Calculated properties

r2SCAN run on amorphous mixed oxide of indium, gallium and zinc in the atomic proportions 1:4:1, 12 In atoms, no defects, quench #5 (remark: not checked against measurements; a learned potential made the glass) finished: average initial-state In 1s binding energy shift of the 7 atoms coordinated by 5 O, relative to the average over all In atoms = 0.20 eV, average initial-state In 1s binding energy shift of the 4 atoms coordinated by 6 O, relative to the average over all In atoms = -0.23 eV
LAK ΔSCF on r²SCAN geometries run on Ti₃AlC(001)/m-HfO₂(001)/Ti₃AlC(001) stack, Ti atom (bonded to 3 O at 2.17 to 2.39 Å, 2 Al at 2.59 to 3.01 Å and 1 Ti at 3.33 Å; 3.2 Å from the defect's centre; 1.0 Å outside the electrode's outer plane) at F on C's site (2.1 Å into the electrode from the electrode's outer plane) in a stack (remark: atoms' shifts narrowly missed their lab check; one small model of the interface; includes a wider rearrangement of the stack; the stack's own moments are left out) finished: Ti 2p3/2 BE (vs. E_F, calibrated to one measured line) = 454.44 eV, Ti 2p core-level shift relative to the mean binding energy inside the defect-free electrode = 0.33 eV
rev-vdW-DF2 run on inward diffusion of H at the Al-terminated γ-TiAl(110) surface, indices of the four-atom cell, the most weakly bound atom of an adsorbed layer of 10.2 H atoms/nm² (7 per cell), with the others left on the surface, from its most stable site on the surface to that up to 2.15 Å deep (remark: not checked against measurements) finished: overall activation energy (no ZPE) = 0.97 eV
PBEsol run on wurtzite AlN with B on 8.33% of the cation sites and Gd on 8.33% of the cation sites, stress-free, one quasi-random Al40B4Gd4N48 cell, uniform polarization reversal through the layered hexagonal structure (remark: the same calculation in r2SCAN+rVV10 missed its lab check; real films switch at far lower fields) finished: intrinsic coercive field from the maximum slope of the switching path, forward = 27.1 MV/cm, intrinsic coercive field for backward switching, from the steepest slope of the energy path = 30.3 MV/cm
HSE06-D3(BJ)//r²SCAN+rVV10 run on (111) facet of CaF₂, ligand transfer F* + HCl → Cl* + HF, which hands Cl to a top Ca atom (originally bonded to 7 F), lateral cell area of 1.52 nm² (remark: not checked against measurements) finished: ΔE_ads before reaction (negative if bound) = -0.47 eV, ΔE (separated reactants → separated products) = -0.33 eV, reaction energy with products still adsorbed, relative to the separated reactants = -0.71 eV, desorption energy (E_des) of the gas-phase product = 0.39 eV
HISS run on O vacancy with added F near the amorphous HfO₂/amorphous Al₂O₃ interface, depth in a-Al₂O₃ = 1.9 Å, relative to interface 1 (remark: one site in one model; a lower structure may be missing; not checked against measurements) finished: passivation reaction energy at the midgap Fermi level of amorphous HfO₂, chemical potential set by F₂ molecules (negative if exothermic) = -4.98 eV, passivation reaction energy with HF as source and 1/2 H₂ as by-product, E_F at mid-gap of amorphous HfO₂ (negative if exothermic) = -1.94 eV
PBE0-D3(BJ)/SMD//B3LYP-D4 run on wet-etch reaction in which aqueous OH⁻ breaks the Si-Si bond of silicon modeled as a Si(SiH₃)F₂-SiH₃ cluster, plus 4 explicit H2O, etchant conc. 1 M, proceeding associatively (remark: this method missed its lab check) finished: G_rel of the reactant complex (RC) at 25 °C, with the infinitely separated reactants set to zero = 28.2 kJ/mol, Gibbs free energy of the first transition state (Si-O bond formation and 2 H transfers) relative to the separated reactants at 25 °C = 24.8 kJ/mol, Gibbs free energy of the intermediate (adduct) relative to the separated reactants at 25 °C = -46.8 kJ/mol, free energy of the second transition state (Si–Si bond breaking with hydrogen transfer) with respect to the isolated reactants at 25 °C = -4.7 kJ/mol, ΔG_PC relative to isolated reactants (T = 25 °C) = -141.8 kJ/mol
r²SCAN+rVV10 run on dimerized Si(100) slab (2×1 reconstruction, one terminal H per dimer atom), band of the C-C stretch of CH bonded to two C and Hf (mixed with the bend of CH bonded to two C and Hf; the 2nd highest in wavenumber of 3 such; 5 modes per cell) at the reacting site after the step Si-H* + Hf(MeCp)2Me(OMe) → Si-Hf(MeCp)2(OMe)* + CH4, lateral cell size 1.2 nm² (remark: the product may have lower forms) finished: minimum harmonic wavenumber among the band's modes = 1380 cm⁻¹, harmonic wavenumber of the highest mode in the band = 1433 cm⁻¹
r²SCAN+rVV10//rev-vdW-DF2 run on the reaction N2H4* → NH2NH* + H* on Rh(211) precovered with 1.7 acac per nm², 1.78 nm² cell, acac: acetylacetonate (remark: not checked against measurements; the slab's lower magnetic state isn't used) finished: ΔE of reaction with adsorbates at infinite separation = -0.20 eV
r²SCAN+rVV10//rev-vdW-DF2 run on the reaction Al(CH3)3* + MoF5* → Al(CH3)3F* + MoF4* on Mo(110) (remark: this method puts whole depositions too far uphill) finished: ΔE of reaction with adsorbates at infinite separation = -0.37 eV
ωB97M-V/SMD//B3LYP-D4 run on the aqueous cleavage of the Ge-Ge bond of GeH2(OH)-GeH3 (a cluster model of germanium) by water (helped by NH3), 3 further explicit waters, etchant at 1 mol/L, associative path (remark: this method missed its lab check) finished: electronic energy of the product complex relative to the isolated reactants = -31.1 kJ/mol
HSE06 (partly with r²SCAN force constants) + T-matrix and Boltzmann transport run on sapphire (Al₂O₃), selenium at the oxygen position, defect charge +4, off-center Se resembling an interstitial next to a vacancy, scattering by free carriers excluded, 1e20 defects per cm³, mean over crystal directions (remark: the same calculation in r2SCAN missed its lab check on dopants that give free carriers; the defect's scattering is probably a little low) finished: κ_lat at room temperature with the defect modeled as a pure force-constant perturbation = 24.4 W m-1 K-1
PBE0-D3(BJ)//ωB97X-D3(BJ) run on gas-phase dissociative ionization e⁻ + MnCp(CO)(NCMe) → MnCp(CO)⁺ + MeCN + 2 e⁻, NCMe: acetonitrile (remark: not checked against measurements; a ground state's spin is unsure) finished: 0 K thermochemical limit for the reaction = 6.76 eV
PBEsol on r²SCAN geometries run on TiSi (space group Pnma, orthorhombic), zinc diffusion by exchange with a vacancy, on the Si site, paired with a V_Si, axes b < c < a (remark: not checked against measurements; activation energies built on it missed their lab check) finished: energy barrier for migration parallel to [100] = 2.91 eV, upper bound on the 3D migration barrier = 2.99 eV, energy of the highest solute–vacancy exchange transition state above the lowest-energy solute–vacancy pair = 2.77 eV
PW6B95-D3(BJ)//ωB97X-D3(BJ) run on gas-phase abstraction SiH(N(CH3)2)3 + Cl → Si(N(CH3)2)3 + HCl finished: molar reaction enthalpy Δ_rH at T = 298 K = -41.9 kJ/mol
r²SCAN+rVV10 run on α-cristobalite SiO₂(101) surface with 4.9 single silanol groups per nm², band of the O-H stretch of weakly hydrogen-bonded OH bonded to Si (the 3rd highest in wavenumber of 3 such; one mode per cell) at the reacting site after the step Zr-O-H* + HfCl4 → Zr-O-HfCl3* + HCl (earlier: ZrCl4 binds at O-H and loses Cl as HCl, then H2O replaces the grafted group's Cl with OH, releasing HCl (three times)), lateral cell size 1.6 nm² (remark: not checked against measurements; the product may have lower forms) finished: infrared intensity per cell for polarization perpendicular to the surface = 160 km/mol
ωB97M-V/C-PCM//B3LYP-D4 run on aqueous cleavage of the Si-O bond of Si(OH)2-O in the ring Si(OH)2O(SiH2O) (a cluster model of strained SiO2) by OH⁻ with N(CH3)4⁺, associative mechanism, 3 additional explicit waters, preformed etchant complex at 1 mol/L (remark: this method missed its lab check; the change with temperature is unreliable) finished: log₁₀(k_TST/s⁻¹) per bond (80 °C, [preassociated etchant] = 1 M) = 6.8
HSE06 run on h-BN, defect pair of a hydrogen interstitial defect and carbon at the boron position, at the measured lattice, charge +1, spin 1/2, about C3v symmetry, nucleus: C with 1 H at 1.20 Å and 3 N at 1.43 Å, part of the defect, 1.2 Å from the atom with the most spin (remark: this charge is never the stable one) finished: ¹³C Fermi contact term a = -4.93 MHz, ¹³C anisotropic hyperfine parameter b (A∥ = a + 2b) = 15.1 MHz, spin density integrated over the atom's Voronoi cell = 0.047 electrons, s-projected spin magnetization within the atom's PAW sphere = 0.001 electrons, spin-up minus spin-down p occupation in the atom's PAW sphere = 0.056 electrons
ωB97M-V/SMD//B3LYP-D4 with no outer waters run on aqueous [RuI2(H2O)4]⁺, octahedral, doublet finished: smallest Ru–I Wiberg bond index (WBI) = 0.49, largest Wiberg index of any bond between ruthenium and iodine = 0.50, WBI(Ru–OH₂) = 0.40
RPBE//r²SCAN+rVV10 run on otherwise adsorbate-free GaSb(110) surface, reaction AsH2* → AsH* + H* (decomposition of an adsorbed fragment; the group's H moves to a surface Sb atom that is three or more bonds from its site, and its As atom bonds to a surface Ga atom that is two bonds from its site) at two bonded surface atoms (Ga-AsH2 and Sb-H), 1.58 nm² slab cell (remark: not checked against measurements; the surface rearranged as it relaxed) finished: energy change of the reaction = 1.31 eV, energy of reaction to the product, lowest-energy site found = 0.40 eV
RPBE at r²SCAN's lattice run on 4H-SiC, defect pair of a nitrogen interstitial defect and sulfur at the carbon position, 4H polytype, +1 charge state, C1 symmetry finished: N–C bond length at the defect = 1.428 angstrom
PBEsol ΔSCF on r²SCAN+rVV10 geometries run on germanium (100) surface in the 2×1 reconstruction with one hydrogen atom bonded to each dimer atom, C atom (in C6H18N3Ti; bonded to 3 H and N; one of 6 alike) of the adsorbed product of the step Ge-H* + Ti(NMe2)4 → Ge-Ti(NMe2)3* + HNMe2, surface coverage 0.78 nm⁻² (remark: its lab check passed, but had no case like this; the product may have lower forms) finished: binding energy E_b of the carbon 1s level with respect to the vacuum level of the surface without adsorbates (calibrated to one measured line) = 290.83 eV
ωB97M-V/SMD//B3LYP-D4 with 12 explicit outer waters run on the aqueous equilibrium [Bi(H2O)8]³⁺ + C10H12N2O8⁴⁻ ⇌ [Bi(C10H12N2O8)(H2O)2]⁻ + 6 H2O, ligand, in any protonation state: ethylenediaminetetraacetate (remark: this method missed its lab check; the method's mean absolute error on like measurements is 2.5 log units) finished: log stability constant (log₁₀ K) at 25 °C = 39.2, Δ_rG° at 25 °C = -223.9 kJ/mol
r2SCAN run on initially bare Cu(110), then modified (added Br: 1.4 per nm²), recoil ejection of Br from the surface, kick along the outward normal to the Br atom, which has 2 Br-Cu bonds to the surface and is outermost, 0.72 nm² cell at 0 K (remark: this method missed its lab check on differences between elements' cohesive energies) finished: energy to remove a neutral Br atom to infinity without relaxation = 3.44 eV